DFT results

When CdGeSb2Te5 (P3m1) (+1% biaxial strain in the (0001) plane) is calculated with rev-vdW-DF2, the E_strain is 1.253 meV atom⁻¹ and the mean biaxial stress (tension positive) is 0.668 GPa.

When monoclinic ordered Ga0.75Al0.25As (Cm, #8) (-1.5% biaxial strain in the (010) plane) is calculated with GFN1-xTB (tight binding), the E_strain is 3.693 meV atom⁻¹ and the mean biaxial stress (tension positive) is -1.696 GPa.